| crystal | symmetry | case | functional | result |
|---|---|---|---|---|
| CdSnSb2 | I-42d | interstitial Ag | the study of a defect (r2SCAN+rVV10, against HSE06's band edges) | E$_{form}$ (mid-gap Fermi level, growth conditions favoring the defect) 0.80 eV; formation energy of the interstitial with the Fermi level at midgap, referenced to the pure element 0.79 eV |
| tetragonal rutile tin(IV) oxide | - | point defect Ga$_{\mathrm{i}}$ | the study of a defect (r2SCAN, against HSE06's band edges) | E$_{form}$ (mid-gap Fermi level, growth conditions favoring the defect) -0.71 eV; formation energy of the interstitial with the Fermi level at midgap, referenced to the pure element -1.72 eV |
| tetragonal Mg$_4$SSe$_2$Te | P-4m2 | point defect N$_{\mathrm{Se}}$ | the study of a defect (r2SCAN+rVV10, against HSE06's band edges, with one trapped carrier's self-interaction removed) | E$_{form}$ (mid-gap Fermi level, growth conditions favoring the defect) 1.11 eV |
| Al2CS | I-42d | Be on Al's site | the study of a defect (r2SCAN, against HSE06's band edges, with one trapped carrier's self-interaction removed) | E$_{form}$ (mid-gap Fermi level, growth conditions favoring the defect) 1.96 eV |
| Y3AlO6 | Cmc21 | interstitial Se | the study of a defect (r2SCAN, against HSE06's band edges) | E$_{form}$ (mid-gap Fermi level, growth conditions favoring the defect) 4.64 eV; formation energy of the interstitial with the Fermi level at midgap, referenced to the pure element 4.64 eV |
| triclinic S$_3$Sb$_8$Se$_9$ | P-1 | point defect Ni$_{\mathrm{Sb}}$ | the study of a defect (r2SCAN+rVV10, against HSE06's band edges) | E$_{form}$ (mid-gap Fermi level, growth conditions favoring the defect) 0.94 eV |
| orthorhombic CuGaSeTe | I2$_1$2$_1$2$_1$ | point defect Mo$_{\mathrm{Cu}}$ | the study of a defect (r2SCAN+rVV10, against HSE06's band edges) | E$_{form}$ (mid-gap Fermi level, growth conditions favoring the defect) 3.21 eV |
| wadsleyite (Mg2SiO4) | Imma | Bi on Si's site | the study of a defect (r2SCAN, against HSE06's band edges) | E$_{form}$ (mid-gap Fermi level, growth conditions favoring the defect) 2.33 eV |
| monoclinic lutetium orthotantalate (LuTaO$_4$) | P2/c | point defect Lu$_{\mathrm{Ta}}$ | the study of a defect (r2SCAN, against HSE06's band edges, with one trapped carrier's self-interaction removed) | E$_{form}$ (mid-gap Fermi level, growth conditions favoring the defect) 0.54 eV |
| monoclinic Ag$_2$CdS$_2$Se$_2$Sn | C2 | point defect H$_{\mathrm{i}}$ | the study of a defect (r2SCAN+rVV10, against HSE06's band edges) | E$_{form}$ (mid-gap Fermi level, growth conditions favoring the defect) 1.03 eV |
| CaGeO3 perovskite | Pnma | interstitial N | the study of a defect (r2SCAN, against HSE06's band edges) | E$_{form}$ (mid-gap Fermi level, growth conditions favoring the defect) 6.50 eV; formation energy of the interstitial with the Fermi level at midgap, referenced to the pure element 5.47 eV |
| Ag2GeSeS2 | Cmc21 | Nb on Ag's site | the study of a defect (r2SCAN, against HSE06's band edges) | E$_{form}$ (mid-gap Fermi level, growth conditions favoring the defect) 2.66 eV |
| Cd3BeS4 | I-42m | Ge on Cd's site | the study of a defect (r2SCAN, against HSE06's band edges) | E$_{form}$ (mid-gap Fermi level, growth conditions favoring the defect) 1.04 eV; mid-gap defect formation energy minimised over sites and allowed chemical potentials 0.76 eV |
| Cu2ZnSiSe2S2 | C2 | Ta on Cu's site | the study of a defect (r2SCAN, against HSE06's band edges) | E$_{form}$ (mid-gap Fermi level, growth conditions favoring the defect) 4.89 eV |
| hexagonal MgTa$_2$N$_3$ (magnesium tantalum nitride) | P6$_3$/mcm | point defect Ni$_{\mathrm{i}}$ | the study of a defect (r2SCAN, against HSE06's band edges) | E$_{form}$ (mid-gap Fermi level, growth conditions favoring the defect) 7.02 eV; formation energy of the interstitial with the Fermi level at midgap, referenced to the pure element 7.02 eV |
| zircon-type scandium(III) phosphate | - | point defect Mn$_{\mathrm{i}}$ | the study of a defect (r2SCAN, against HSE06's band edges) | E$_{form}$ (mid-gap Fermi level, growth conditions favoring the defect) 2.66 eV; formation energy of the interstitial with the Fermi level at midgap, referenced to the pure element 2.25 eV |
| Al2HfO5 | Cmcm | Be on Al's site | the study of a defect (r2SCAN, against HSE06's band edges) | E$_{form}$ (mid-gap Fermi level, growth conditions favoring the defect) 0.26 eV |
| Ca2Ga2O5 | Ima2 | N on O's site | the study of a defect (r2SCAN, against HSE06's band edges) | E$_{form}$ (mid-gap Fermi level, growth conditions favoring the defect) 2.38 eV |
| β-GaS | P63/mmc | interstitial Fe | the study of a defect (r2SCAN+rVV10, against HSE06's band edges) | E$_{form}$ (mid-gap Fermi level, growth conditions favoring the defect) 1.95 eV; formation energy of the interstitial with the Fermi level at midgap, referenced to the pure element 1.92 eV |
| cubic GaAl$_3$P$_4$ (gallium aluminum phosphide) | P-43m | vanadium replacing Al | the study of a defect (r2SCAN, against HSE06's band edges) | E$_{form}$ (mid-gap Fermi level, growth conditions favoring the defect) 1.58 eV |
| orthorhombic YAl$_2$N$_3$ (yttrium aluminum nitride) | Cmc2$_1$ | point defect Mg$_{\mathrm{i}}$ | the study of a defect (r2SCAN, against HSE06's band edges) | E$_{form}$ (mid-gap Fermi level, growth conditions favoring the defect) 1.88 eV; formation energy of the interstitial with the Fermi level at midgap, referenced to the pure element 1.88 eV |
| Ag2CdSiTeSe3 | Cm | Bi on Te's site | the study of a defect (r2SCAN+rVV10, against HSE06's band edges) | E$_{form}$ (mid-gap Fermi level, growth conditions favoring the defect) 1.51 eV |
| zincblende beryllium monosulfide | - | point defect Tl$_{\mathrm{Be}}$ | the study of a defect (r2SCAN, against HSE06's band edges) | E$_{form}$ (mid-gap Fermi level, growth conditions favoring the defect) 2.06 eV |
| Ba3Te2O9 | P63/mmc | Ta on Te's site | the study of a defect (r2SCAN, against HSE06's band edges, with one trapped carrier's self-interaction removed) | E$_{form}$ (mid-gap Fermi level, growth conditions favoring the defect) 0.84 eV; mid-gap defect formation energy minimised over sites and allowed chemical potentials 0.84 eV |
| Ga2SiSe | I-42d | interstitial Cu | the study of a defect (r2SCAN, against HSE06's band edges) | E$_{form}$ (mid-gap Fermi level, growth conditions favoring the defect) 1.71 eV; formation energy of the interstitial with the Fermi level at midgap, referenced to the pure element 1.41 eV |
| Y2Mo4O15 | P21/c | Ra on Y's site | the study of a defect (r2SCAN, against HSE06's band edges, with one trapped carrier's self-interaction removed) | E$_{form}$ (mid-gap Fermi level, growth conditions favoring the defect) 2.28 eV |
| trigonal As$_2$Bi$_4$Se$_3$ | P-3m1 | point defect C$_{\mathrm{i}}$ | the study of a defect (r2SCAN+rVV10, against HSE06's band edges) | E$_{form}$ (mid-gap Fermi level, growth conditions favoring the defect) 3.26 eV; formation energy of the interstitial with the Fermi level at midgap, referenced to the pure element 3.26 eV |
| Zn2HfO4 | C2/m | interstitial Cu | the study of a defect (r2SCAN, against HSE06's band edges) | E$_{form}$ (mid-gap Fermi level, growth conditions favoring the defect) 0.95 eV; copper interstitial defect formation energy relative to the pure element, with the Fermi level at midgap 0.95 eV |
| alpha-germanium(II) sulfide | - | point defect Ga$_{\mathrm{Ge}}$ | the study of a defect (r2SCAN+rVV10, against HSE06's band edges) | E$_{form}$ (mid-gap Fermi level, growth conditions favoring the defect) 0.93 eV |
| tetragonal NaB$_3$ (sodium boride) | P4/mbm | point defect Zr$_{\mathrm{Na}}$ | the study of a defect (r2SCAN, against HSE06's band edges) | E$_{form}$ (mid-gap Fermi level, growth conditions favoring the defect) 4.12 eV; mid-gap defect formation energy minimised over sites and allowed chemical potentials 4.12 eV |
| ferroelectric orthorhombic zirconium(IV) oxide | - | point defect Be$_{\mathrm{i}}$ | the study of a defect (r2SCAN, against HSE06's band edges) | E$_{form}$ (mid-gap Fermi level, growth conditions favoring the defect) -0.29 eV; formation energy of the interstitial with the Fermi level at midgap, referenced to the pure element -0.88 eV |
| Cu2ZnSiTe2S2 | C2 | S vacancy | the study of a defect (r2SCAN, against HSE06's band edges) | E$_{form}$ (mid-gap Fermi level, growth conditions favoring the defect) 1.83 eV |